* Ce2TlCs3Se6 (space group C2/m): r2SCAN+rVV10 hole effective mass along a direction 18° from [10−1] 1.5 m_e, effective mass of holes in the b direction 3.5 m_e, hole effective mass along a direction 12° from [101] 8.8 m_e
* SrGaAtO6 (space group P-31c): r2SCAN meta-GGA m_h (∥ ab) 11 m_e, hole mass parallel to the c-axis 5.3 m_e
* hexagonal HoO3H3: r2SCAN meta-GGA m_h (∥ ab) 2.3 m_e, hole mass parallel to the c-axis 0.65 m_e
* CaRb6Br8 (space group R-3): r2SCAN+rVV10 m_h (∥ ab) 10 m_e
* BiMnK (space group P4/nmm): r2SCAN+rVV10 m_h (∥ ab) 0.45 m_e
* ScBa3As3 (space group P21/c): r2SCAN+rVV10 m* of holes at 3° from the a-axis 2.6 m_e, effective mass of holes in the b direction 2.7 m_e, hole effective mass at 3 degrees from the direction perpendicular to the ab plane 9.1 m_e
* Ca3Th2PuP6 (space group C2/m): r2SCAN+rVV10 hole effective mass at 6° from the normal to the bc plane 0.61 m_e, effective mass of holes in the b direction 1.3 m_e, effective mass of holes at 6° to the c-axis 1.4 m_e
* BeK4As2 (space group R-3m): r2SCAN+rVV10 m_h (∥ ab) 3.3 m_e, hole mass parallel to the c-axis 21 m_e
* SrCaNI (space group R3m): r2SCAN+rVV10 m_h (∥ ab) 9.1 m_e, hole mass parallel to the c-axis 38 m_e
* TcAgTlBr6 (space group P312): r2SCAN+rVV10 m_h (∥ ab) 1.4 m_e, hole mass parallel to the c-axis 1.3 m_e
* PbRb2S2 (space group P21/c): r2SCAN+rVV10 effective mass of holes at 4° to the c-axis 2.1 m_e, effective mass of holes in the b direction 2.5 m_e, hole effective mass at 4° from the normal to the bc plane 3.2 m_e
* CrZnCa2N4 (space group Pmn21): r2SCAN meta-GGA m*_h,a 1.5 m_e, effective mass of holes in the b direction 3.4 m_e, hole mass parallel to the c-axis 5.0 m_e